Calculated properties

DFT-r2SCAN run on BaCuGe (P-6m2) finished: position of the reflectivity dip = 430 nm, R_min at the reflectivity dip = 16 %